ScBeC (P-6m2) by DFT-PBEsol => density 3.67 g cm⁻³, density of states at the Fermi level 0.37 per eV per atom
Rb6OSe2 (P-3m1) by r2SCAN+rVV10 => density 3.96 g cm⁻³, decomposition energy ΔE_d (compound minus competing phases) -16 meV atom⁻¹, cohesive energy of the solid 2.70 eV/atom
Tb3AlSi3O12 (Ia-3) by DFT-r2SCAN => density 6.07 g cm⁻³
Li2V3Os3 (R32) by DFT-r2SCAN => density 11.99 g cm⁻³, cohesive energy of the solid 5.19 eV/atom, density of states at the Fermi level 0.525 per eV per atom
Tl3(BH4)Br2 (C222) by r2SCAN+rVV10 => density 6.80 g cm⁻³, decomposition energy ΔE_d (compound minus competing phases) 24 meV atom⁻¹, cohesive energy of the solid 2.97 eV/atom
NaBN (Pma2) by r2SCAN+rVV10 => density 1.30 g cm⁻³, cohesive energy of the solid 4.94 eV/atom, density of states at the Fermi level 0.154 per eV per atom
inverse perovskite LiSrH3 (Pm-3m) by r2SCAN+rVV10 => density 3.00 g cm⁻³, decomposition energy ΔE_d (compound minus competing phases) -27 meV atom⁻¹, cohesive energy of the solid 2.75 eV/atom; vs measured: density = 2.877 g/cm³ (perovskite, X-ray powder diffraction)
Li2Ge2O5 (Ccc2) by DFT-r2SCAN => density 3.52 g cm⁻³, decomposition energy ΔE_d (compound minus competing phases) 26 meV atom⁻¹, cohesive energy of the solid 4.79 eV/atom
SrHg2BeS4 (I-42m) by DFT-r2SCAN => density 5.89 g cm⁻³, cohesive energy of the solid 3.24 eV/atom
ThSi2As4 (Cccm) by DFT-r2SCAN => density 5.87 g cm⁻³, cohesive energy of the solid 4.34 eV/atom, density of states at the Fermi level 0.018 per eV per atom
LiHF2 (Pnnm) by DFT-r2SCAN => density 2.45 g cm⁻³, decomposition energy ΔE_d (compound minus competing phases) 8 meV atom⁻¹, cohesive energy of the solid 3.87 eV/atom; vs measured: LiHF2 (R-3m): density = 2.22 g/cm³
cubic ZrOS by r2SCAN+rVV10 => density 4.98 g cm⁻³, decomposition energy ΔE_d (compound minus competing phases) -46 meV atom⁻¹, cohesive energy of the solid 6.81 eV/atom; vs measured: density = 4.87 g/cm³ (cubic)